Calculated properties

## CdSbS2Br in C2/m, (010) surface, 5.9 Å film
WC results
EA: 4.74 eV

## molybdomenite (PbSeO₃), (001) face, film thickness 19.2 Å
HSE06@PBE results
EA: 2.41 eV

## ZrO2 in P42/nmc, (100) surface, 7.2 Å film
PBE results
EA: 2.47 eV
expt.: ZrO2 (phase not stated): electron affinity 2.5 eV

## GaAl₂PAs₂(112̄0) slab in P3m1, trigonal, film thickness 5.9 Å
PBEsol results
EA: 5.11 eV

## ScInN₂(100) slab in C2/m, monoclinic, film thickness 13.6 Å
PBE results
EA: 2.47 eV

## beta-Sn₃N₄(0001) slab, film thickness 8.6 Å
HSE06 results
EA: 5.40 eV

## rutile TiO₂(100) slab in P4₂/mnm, tetragonal, film thickness 9.3 Å
optB86b-vdW results
EA: 5.46 eV
expt.: TiO2 (rutile, P42/mnm): electron affinity 3.9 eV (approximate)

## Hf₃ZrSeS₇, 2D slab
PBE results
EA: 5.14 eV

## HfSSe, 2D slab
LDA results
EA: 5.25 eV

## NbWReS₆ in Cm, monoclinic, 2D slab, number of layers: 2
rev-vdW-DF2 results
remark: doubtful
EA: 4.55 eV

## Ca₂SnO₄(010) slab in Pbam, orthorhombic, film thickness 9.7 Å
PBEsol results
EA: 2.42 eV

## GeSb₂SeTe₃ in R3m, rhombohedral, 2D slab, 1 monolayer
vdW-DF-cx results
remark: doubtful
EA: 5.21 eV

## Al3P2As in P3m1, (11-20) surface, 7.8 Å film
PBE+D3(BJ) results
EA: 4.31 eV

## lonsdaleite (C) in P6₃/mmc, hexagonal, (101̄1) face, slab thickness 8.7 Å, H-passivated
WC results
EA: 0.77 eV

## zincblende CuCl(110) slab, film thickness 9.4 Å
PBEsol results
EA: 4.19 eV

## In3NAs2 in Imm2, (100) surface, 8.0 Å film
PBEsol results
EA: 4.33 eV